Calculated properties

clean (100)-oriented TiN surface, MoO2Cl2 adsorbed on a full inhibitor layer of 1,2-ethanedithiol (bound by ethanedithiol → C2H5S2* + ½ H2; 3.4 per nm²), lateral cell area 1.78 nm², under 10 Pa of gas
functional: transition-state theory on rev-vdW-DF2//r2SCAN+rVV10
remark: not checked against measurements; the inhibitors move aside, over an unknown barrier; the reference layer relaxed to a lower form; with estimated vibrations
log10(equilibrium coverage) of the molecularly adsorbed species at 400 °C, as a fraction of sites and with reactions neglected: -2.8